Computed values

When a C atom (in C4H10AlO; bonded to 3 H and Al) of the adsorbed product of the step Si-H* + AlMe2(OiPr) → Si-AlMe(OiPr)* + CH4 on Si(100)-(2×1):H with H–Si–Si–H dimers (coverage 0.85 per nm²) is calculated with HSE06 ΔSCF on r2SCAN+rVV10 geometries (remark: its lab check passed, but had no case like this; the product may have lower forms), the C 1s core-electron binding energy (CEBE) from the adsorbate-free substrate's vacuum level on a scale anchored to one measured line is 288.40 eV. We ran PBEsol + a Boltzmann size-effect model on CaNi$_2$P$_2$ in I4/mmm, no. 139 (averaged over orientations, single crystal with fully diffuse surfaces) (remark: not checked against measurements; its bulk resistivity comes from a calculation that missed its lab check) and found that its 295 K resistivity of a square nanowire, 5 nm × 5 nm cross-section is 38.7 uOhm cm, its 295 K resistivity of a square nanowire, 10 nm × 10 nm cross-section is 26.1 uOhm cm, its 295 K resistivity of a square nanowire, 20 nm × 20 nm cross-section is 19.6 uOhm cm and its 295 K resistivity of a square nanowire, 50 nm × 50 nm cross-section is 15.7 uOhm cm. We ran a collision-limit estimate on ωB97M-V//PBE0-D3(BJ) on the gas-phase reaction [GaH2(SMe)]2 → 2 GaH2(SMe) (remark: not checked against measurements) and found that its log10(k∞,max/s⁻¹) at 200 °C is 3.5, its log10(k∞,max/s⁻¹) at 300 °C is 6.2 and its log10(k∞,max/s⁻¹) at 400 °C is 8.1. When the reaction Ru(EtCp)2* → Ru(cyclo[C(CHCH3)CHCHCHCH])(EtCp)* + H* on Ru(0001) precovered with 7.5 O per nm² (1.59 nm² cell) is calculated with harmonic transition-state theory on rev-vdW-DF2 (remark: this method missed its lab check on clean surfaces' barriers; the barrier may be too high, as the path starts above the reactants' lowest state; may be too fast, as any rise to the separated fragments isn't counted), the lg(k$_{fwd}$/s⁻¹) at 200 °C is 4.6, the lg(k$_{fwd}$/s⁻¹) at 300 °C is 6.1 and the lg(k$_{fwd}$/s⁻¹) at 400 °C is 7.1. We ran LAK on r2SCAN geometries on a Ga atom (bonded to 4 O; 3.94 Å from the defect) at interstitial H (charge -1; as H on metal; nearest metals Zn at 1.7 Å, Ga at 1.9 Å, In at 3.0 Å, In at 3.3 Å and Zn at 3.4 Å) in amorphous InGaZnO4 (remark: such values missed their lab check; a learned potential made the glass; usually not the lowest form at this charge; the sign means little, as η is near 1) and found that its gallium-71 quadrupolar coupling C_Q is -14.4 MHz. When the magnesium–molybdenum neutral-atom pair in isolation (lowest electronic state found, head-on collision, by centre-of-mass energy) is calculated with scalar-relativistic r2SCAN (remark: not checked against measurements), the internuclear separation at closest approach for E = 1000 eV is 0.501 Å and the internuclear separation at closest approach for E = 3000 eV is 0.3298 Å. When Pd5Bi2 in C2/m (r2SCAN structure, axes b < c < a) is calculated with r2SCAN + Boltzmann transport with a constant mean free path (remark: not checked against measurements), the [ρ(B) − ρ(0)]/ρ(0) (orbital, B ⊥ J, mean of three axes, Bλ = 100 T nm) is 3.9 %, the [ρ(B) − ρ(0)]/ρ(0) (orbital, B ⊥ J, mean of three axes, Bλ = 1000 T nm) is 75 %, the longitudinal orbital MR ratio [ρ(B) − ρ(0)]/ρ(0) at Bℓ = 100 T nm, three-axis mean is 2.3 % and the longitudinal orbital MR ratio [ρ(B) − ρ(0)]/ρ(0) at Bℓ = 1000 T nm, three-axis mean is 33 %. We ran r2SCAN+rVV10 on polar orthorhombic (Pca21) ZrO$_2$ with Sr on 3.12% of the cation sites and compensating vacancies on 1.56% of the O sites ((001) film at -3% biaxial strain, one quasi-random Zr31SrO63 cell, lowest unconstrained path found for polarization reversal in 32 formula units) and found that its transition-state cell volume normalised by the number of cation sites is 32.89 Å^3 and its calculated bandgap (at the transition state) is 4.12 eV. We ran HSE06 on r2SCAN geometries on a Zn atom (bonded to 4 O; 2.40 Å from the defect) at interstitial H (charge -1; as a hydroxyl; nearest metals Zn at 2.4 Å, Zn at 2.4 Å, Zn at 2.6 Å, Zn at 2.8 Å and Zn at 2.9 Å) in amorphous In-Zn oxide (In:Zn = 1:5) (remark: such values missed their lab check; a learned potential made the glass; it may ionize in a larger cell; metals trap two of the electrons, and in HSE06 such forms are almost never as stable as charge +1; includes a lasting rearrangement of the glass) and found that its nuclear quadrupole coupling constant C_Q of ⁶⁷Zn is 21.1 MHz. When Ni on Ga's site in beta-Ga2O3 in C2/m (charge 0, spin 1/2, on the Ga site with 6 O at a mean 2.00 Å, about C1 symmetry, nucleus: Ni with 6 O at 1.89 to 2.12 Å, part of the defect and with the most spin) is calculated with DD-PBE0 on HSE06 geometries (remark: not checked against measurements), the nuclear quadrupole coupling constant e²qQ/h of ⁶¹Ni is -48.7 MHz. When Zr migration by the vacancy mechanism in fluorite-type CoSi2 in Fm-3m (path: the lowest for long-range travel, on Co's site, paired with a vacancy of Co) is calculated with DFT (PBEsol) (remark: a rival form or path lies close; not checked against measurements), the migration barrier at a hydrostatic volumetric strain of -1.5% is 2.326 eV, the migration barrier at a hydrostatic volumetric strain of +1.5% is 2.261 eV, the diffusion barrier with -2% equibiaxial strain applied in the (001) plane (most favourable orientation) is 2.113 eV, the diffusion barrier with +2% equibiaxial strain applied in the (001) plane (most favourable orientation) is 2.048 eV, the migration energy at -1% strain under uniaxial stress along [100], most favorable orientation is 2.257 eV and the migration energy at +1% strain under uniaxial stress along [100], most favorable orientation is 2.245 eV. When the reaction MoCl5 → MoCl4* + Cl* at a full inhibitor layer of acetylacetone (enol) (bound by Hacac → C5H7O2* + H*; 2.6 per nm²) on bare C54-TiSi2(001) (1.57 nm² cell) is calculated with optB88-vdW//r2SCAN+rVV10 (remark: not checked against measurements; other bonds change too; the inhibitors move aside, over an unknown barrier; the slab has a lower form), the ΔE, separated reactants → adsorbed products is -2.02 eV. We ran r2SCAN+rVV10 on HfO$_2$ with the monoclinic P21/c structure, Mg acceptors on 3.12% of the cation sublattice, O-site vacancies (1.56%) providing charge compensation (clamped to the polar phase's (001) plane at +2% biaxial strain, in its own lowest orientation, one quasi-random Hf31MgO63 cell) (remark: not checked against measurements) and found that its shortest axis of the pseudocubic unit cell is 5.116 Å, its intermediate pseudocubic lattice constant is 5.116 Å and its longest pseudocubic lattice parameter is 5.327 Å. We ran r2SCAN+rVV10 on (Ga,Nb)-codoped Hf$_{0.5}$Zr$_{0.5}$O$_2$ in the non-polar Pbcn phase, with Ga on 12.5% and Nb on 12.5% of cation sites (stress-free, one quasi-random Hf12Zr12Ga4Nb4O64 cell) and found that its average effective coordination number of Nb is 5.5, its average bond distance of Nb to its bonded neighbors is 1.976 Å, its average effective coordination number of O is 2.8 and its average bond distance of O to its bonded neighbors is 2.054 Å. We ran r2SCAN meta-GGA on H interstitial at the As-core 90° Shockley partial dislocation in gallium arsenide (GaAs) in F-43m, no. 216 (Burgers vector 1/6⟨112⟩, line along ⟨110⟩, glide plane (111), core structure: glide set, with the double-period reconstruction, one defect per 16.0 Å of line) (remark: not checked against measurements; includes the potential of a charged line, which depends on the cell) and found that its (-1/-3) transition level above the bulk valence band maximum for the defect at the dislocation core is 0.69 eV. When a Zn interstitial defect (Zn$_{i}$) in germanium-I (neutral, 1e20 defects/cm³) is calculated with PBEsol (partly with r2SCAN force constants) + T-matrix and Boltzmann transport (remark: the same calculation in r2SCAN missed its lab check; from a small supercell, whose images affect the defect strongly; the host's gap nearly or wholly closes in this functional; sensitive to a small gap between the defect's levels), the reduction in lattice thermal conductivity at 300 K is 37 % and the defect contribution to the thermal resistivity at 300 K is 12 m K/kW.